crystal, symmetry, method, formation energy referenced to the Cm phases of In5P3Sb2 and Al5P3Sb2 [meV/atom]
Al3 In2 P3 Sb2, "Cm, No. 8", r2SCAN meta-GGA, 18.08